{"formula": "gaseous ZnPh2", "case": "name: diphenylzinc", "xc": "binary-encounter-Bethe (BEB) theory on Hartree-Fock orbitals with an ωB97M-V threshold", "remark": "not checked against measurements", "total electron-impact ionization cross section at 10 eV [Å²]": 0.831, "total electron-impact ionization cross section at 12 eV [Å²]": 2.56, "total electron-impact ionization cross section at 15 eV [Å²]": 5.53, "total electron-impact ionization cross section at 20 eV [Å²]": 11.1, "total electron-impact ionization cross section at 30 eV [Å²]": 19.4, "total electron-impact ionization cross section at 50 eV [Å²]": 26.4}
{"formula": "the gas-phase dissociative electron attachment e⁻ + SiMeI3 → SiI3 + CH3⁻", "xc": "r²SCAN-D4//ωB97X-D3(BJ)", "remark": "not checked against measurements", "thermochemical threshold energy at 0 K [eV]": 3.41}
{"formula": "OH-terminated amorphous Ta₂O₅ (4.7 OH nm⁻²)", "case": "reaction O-H* + Ru(EtCp)2 → O-Ru(EtCp)* + EtCpH (Ru(EtCp)2 = bis(ethylcyclopentadienyl)ruthenium) at a full inhibitor layer of trimethoxy(propyl)silane (bound by Si(nPr)(OMe)3 + H* → SiC5H13O2* + CH4O; 1.6 per nm²), less one molecule per cell,, cell footprint 1.27 nm², gas pressure set to 10 Pa", "xc": "transition-state theory on HSE06-D3(BJ)//r²SCAN+rVV10", "remark": "not checked against measurements; from a constrained structure, not a true saddle; one patch of a glass that a learned potential made; the slab has a lower form; with estimated vibrations", "Arrhenius activation energy of the reaction from the adsorbed state (250 °C) [eV]": 1.09, "log10 of the rate constant of the reaction from the adsorbed state in s⁻¹ (250 °C)": 1.6, "log10 of the reverse rate constant in s⁻¹ (250 °C)": 11.6, "log10 of the forward rate per site in s⁻¹, ignoring the reverse reaction (250 °C)": -1.3}
{"formula": "TiF3 adsorbed on Al-terminated γ-TiAl(110)", "xc": "optB88-vdW//rev-vdW-DF2", "remark": "the same calculation in rev-vdW-DF2 missed its lab check", "adsorption energy (negative if bound) [eV]": -2.74, "formation energy (against Ti(s), HF(g) and H2(g)) [eV]": -6.20}
{"formula": "gas-phase ion-pair dissociation e⁻ + InHCl₂ → InHCl⁺ + Cl⁻ + e⁻", "xc": "r²SCAN-D4//ωB97X-D3(BJ)", "remark": "not checked against measurements", "thermochemical threshold energy at 0 K [eV]": 7.79}
{"formula": "gas-phase dissociative ionization e⁻ + BBr3(SMe2) → BBr2(SMe2)⁺ + Br + 2 e⁻", "xc": "B2GP-PLYP-D3(BJ)//ωB97X-D3(BJ)", "remark": "not checked against measurements", "thermochemical threshold energy at 0 K [eV]": 9.52}
{"formula": "Hf₀.₅Zr₀.₅O₂:Ga (12.5 cat%) in the monoclinic P21/c phase with compensating V_O on 3.12% of sites", "case": "epitaxially strained to the (001) plane of the polar phase at +2% biaxial strain, in its own lowest-energy orientation, single Hf₁₄Zr₁₄Ga₄O₆₂ SQS", "xc": "r²SCAN+rVV10", "remark": "not checked against measurements", "shortest edge of the pseudocubic cell [Å]": 5.096, "middle edge of the pseudocubic cell [Å]": 5.115, "longest edge of the pseudocubic cell [Å]": 5.356}
{"formula": "gas-phase reaction MoCl4(NCMe)2 → MoCl3(NCMe)2 + Cl", "case": "NCMe: acetonitrile", "xc": "ωB97M-V//PBE0-D3(BJ)", "remark": "a ground state's spin is unsure", "bond dissociation enthalpy at 298 K [kJ/mol]": 272.2, "Gibbs energy of reaction at 298 K and 1 bar [kJ/mol]": 231, "Gibbs energy of reaction at 500 K and 1 bar [kJ/mol]": 203, "Gibbs energy of reaction at 700 K and 1 bar [kJ/mol]": 175}
{"formula": "reaction AlH2(Cp)* → AlH(Cp)* + H* on Al/Ni-terminated NiAl(110)", "xc": "r²SCAN+rVV10//rev-vdW-DF2", "remark": "the same calculation in rev-vdW-DF2 missed its lab check; no saddle, as the path falls straight to the products", "energy of the proposed path's top above the adsorbed reactant [eV]": 0.06, "energy of the proposed path's top relative to the gas-phase reactant [eV]": -2.46}
{"formula": "Be + W system (two neutral atoms in free space)", "case": "ΔE = E_pair − ΣE_atom, lowest electronic state identified", "xc": "scalar-relativistic PBE0", "remark": "not checked against measurements; lacks spin-orbit coupling, which matters here", "interaction energy (0.7 Å apart) [eV]": 158.6, "interaction energy (0.8 Å apart) [eV]": 95.88, "interaction energy (0.9 Å apart) [eV]": 58.48, "interaction energy (1 Å apart) [eV]": 36.18, "interaction energy (1.1 Å apart) [eV]": 23.00, "interaction energy (1.2 Å apart) [eV]": 15.23}
{"formula": "Ru", "sg": "P63/mmc", "case": "free-standing 1.07 nm thick (0001) film, 5 atomic layers, with 7.9 F atoms/nm² adsorbed in an ordered layer on the top face, 300 K, current along [1-100]", "xc": "r²SCAN", "remark": "not checked against measurements", "ballistic conductance per width [G₀/nm]": 20.2, "ballistic conductance per cross-sectional area [×10¹⁵ S/m²]": 1.47, "ratio to the bulk's ballistic conductance per area": 1.05, "ratio to the bulk's conductivity (at the same constant relaxation time)": 0.785, "ratio to the clean film's ballistic conductance (along the same crystal direction)": 0.847}
{"formula": "amorphous form of InGaZnO₄", "case": "Ga atom (neighbours O at 1.88, 1.91 and 1.96 Å; H at 1.67 and 1.77 Å; nearest metal Zn at 3.04 Å; 1.67 Å from the defect) at an O vacancy holding two H (charge 0; as two H on metals; the missing O was bonded to 3 In and 1 Ga; nearest metals Ga at 1.7 Å, In at 2.1 Å, In at 2.3 Å, In at 2.6 Å and Zn at 3.4 Å)", "xc": "LAK ΔSCF on r²SCAN geometries", "remark": "not checked against measurements; a learned potential made the glass", "core-level Ga 2p binding-energy shift (relative to its element's mean in the defect-free film) [eV]": 0.28}